crystal	system	method	remark	result
amorphous HfO2 surface with an OH density of 6.7 nm⁻²	HfCl4 adsorbed on a full inhibitor layer of ethanethiol (bound by EtSH + OH* → C2H5S* + H2O; 3.3 per nm²), cell footprint 1.19 nm²	transition-state theory on HSE06-D3(BJ)//r2SCAN+rVV10	not checked against measurements; one patch of a glass that a learned potential made; with estimated vibrations	Arrhenius E_des for intact molecular desorption at 250 °C 1.64 eV; log10 of the molecular desorption rate constant in s⁻¹ at 150 °C -1.3; log10 of the molecular desorption rate constant in s⁻¹ at 250 °C 2.4; log10 of the molecular desorption rate constant in s⁻¹ at 350 °C 4.9
the gas-phase reaction P(OiPr)3 → P(OiPr)2 + OiPr	-	ωB97M(2)//PBE0-D3(BJ)	not checked against measurements	bond dissociation energy at 298 K (as an enthalpy) 399.0 kJ/mol